{"formula": "AlMo3", "sg": "Pm-3n", "case": "H in an interstitial position (H_i)", "xc": "RPBE", "remark": "not checked against measurements", "formation energy relative to that of H's most stable site (extreme Mo-rich limit, where a native defect costs no energy) [eV]": 0.00, "formation energy relative to that of H's most stable site (extreme Al-rich limit, where a native defect costs no energy) [eV]": 0.00, "formation energy relative to that of H's most stable site (chemical potentials midway between their two extremes) [eV]": 0.00}
{"formula": "a-SiO2 with 4.1 OH/nm²", "case": "reaction O-H* + O-SiH3* → (O)2SiH2* + H2 (later ligand exchange; following O-H* + SiH3(NiPr2) → O-SiH3* + HNiPr2; the grafted Si is bonded to one O of the surface), lateral cell area of 1.45 nm²", "xc": "transition-state theory on r2SCAN+rVV10", "remark": "this method missed its lab check on barriers; one patch of a glass that a learned potential made", "log10 of the rate constant of crossing the barrier in s⁻¹ (100 °C)": -2.5, "log10 of the rate constant of crossing the barrier in s⁻¹ (200 °C)": 0.3, "log10 of the rate constant of crossing the barrier in s⁻¹ (300 °C)": 2.1, "log10 of the rate constant of crossing the barrier in s⁻¹ (400 °C)": 3.4}
{"formula": "4H-SiC", "sg": "P63mc", "case": "As on Si's site next to a vacancy of C, in its lowest form at each charge", "xc": "r2SCAN", "remark": "not checked against measurements", "relaxation volume (charge -1, Fermi level at the valence band top) [Å³]": 1.4, "relaxation volume (charge -1, Fermi level at the conduction band bottom) [Å³]": 1.1, "slope of the formation energy with tensile biaxial strain in the (001) plane (charge -1, Fermi level at the valence band top) [meV/%]": 52, "slope of the formation energy with tensile strain under uniaxial stress along [100] (charge -1, Fermi level at the valence band top, minimum over orientations) [meV/%]": -92, "slope of the formation energy with tensile strain under uniaxial stress along [100] (charge -1, Fermi level at the valence band top, maximum over orientations) [meV/%]": 134}
{"formula": "gas-phase reaction Pd(hfac)2 + HF → PdF(hfac) + Hhfac", "case": "hfac: hexafluoroacetylacetonato", "xc": "transition-state theory on ωB97M(2)//PBE0-D3(BJ)", "remark": "not checked against measurements; the saddle lies below the separated products; the barrier from the reactants' complex may be much higher", "log10 of the rate per molecule in s⁻¹ under 100 Pa of the co-reactant (200 °C)": -9.9, "log10 of the rate per molecule in s⁻¹ under 100 Pa of the co-reactant (300 °C)": -6.2, "log10 of the rate per molecule in s⁻¹ under 100 Pa of the co-reactant (400 °C)": -3.7}
{"formula": "amorphous InGaZnO_x (In/Ga/Zn molar ratio 2/1/1)", "case": "In atom (bonded to 5 O; 3.59 Å from the defect) at an O vacancy holding one H (charge +1; as H on metal; the missing O was bonded to 4 In; nearest metals In at 2.0 Å, In at 2.3 Å, In at 2.5 Å, In at 2.7 Å and In at 3.6 Å)", "xc": "LAK on r2SCAN geometries", "remark": "such values missed their lab check, which had only other elements; a learned potential made the glass", "quadrupole coupling C_Q of ¹¹⁵In [MHz]": 170}
{"formula": "bare (100)-oriented copper surface", "case": "ordered monolayer of the amine C18H39N (R-NH2 → RNH2*, R = octadecyl), surface density 5.26 molecules per nm², 2 in each cell", "xc": "BEEF-vdW on rev-vdW-DF2 geometries", "remark": "not checked against measurements", "work function of the uncoated surface [eV]": 4.74}
{"formula": "thermal ALD of Ru on the Ru(0001) surface from alternating pulses of [RuCl2(CO)3]2 and CH3OH", "case": "doses: 10 Pa for 2 s then 100 Pa for 10 s, with 5 s purges", "xc": "a mean-field microkinetic model on rev-vdW-DF2 (worse than guessing on published processes)", "remark": "this model missed its lab check; the model has no sink for the precursor's carbon, so any that stays limits growth; no growth of Ru; that may be false, as this functional puts deposition too far uphill", "net Ru growth per cycle (100 °C) [atoms/nm²]": 0.00, "net Ru growth per cycle (200 °C) [atoms/nm²]": 0.00}
{"formula": "cubic O3SrTi", "sg": "Pm-3m", "case": "substitutional Fe on the Ti site (Fe_Ti)", "xc": "r2SCAN with HSE06 band edges", "remark": "such peaks were too low in GaN; this method missed its lab check on levels", "emission peak if radiative (electron capture at charge +1) [eV]": 0.87}
{"formula": "gas-phase electron-impact dissociative ionization AlCl2(NC4H8) + e⁻ → Cl⁺ + AlCl(NC4H8) + 2e⁻", "case": "ligand: pyrrolidino", "xc": "B2GP-PLYP-D3(BJ)//ωB97X-D3(BJ)", "remark": "not checked against measurements", "thermochemical threshold energy at 0 K [eV]": 17.94}
{"formula": "the gas-phase protolysis BCl3 + (CH3)2NNH2 → BCl2NHN(CH3)2 + HCl", "xc": "PBE0-D3(BJ)//ωB97X-D3(BJ)", "remark": "the same calculation in ωB97M-V missed its lab check on activation energies", "activation enthalpy at 298 K (from separated reactants, singlet path) [kJ/mol]": -0.2}
{"formula": "HF attack on a SiHF2-GeH3 cluster representing SiGe with Si–Ge bond rupture in aqueous medium", "case": "with 3 extra explicit water molecules and 1 M etchant, via an associative route", "xc": "r2SCAN-D4/SMD//B3LYP-D4", "remark": "this method missed its lab check; ωB97M-V's barriers for Ge and SiGe are far above those from measured etch rates", "Gibbs energy barrier at 25 °C (largest rise from the reactants or any minimum reached first) [kJ/mol]": 56.5, "log10 of the Eyring rate per bond in s⁻¹ (25 °C, 1 mol/L of etchant)": 2.9}
{"formula": "gas-phase protolysis Cu(acac)2 + HCl → Cu(acac)Cl + Hacac", "case": "Hacac: acetylacetone (enol), acac: acetylacetonate", "xc": "r2SCAN-D4//ωB97X-D3(BJ)", "remark": "the same calculation in ωB97M-V missed its lab check on activation energies", "activation enthalpy at 298 K (from separated reactants, doublet path) [kJ/mol]": 25.2}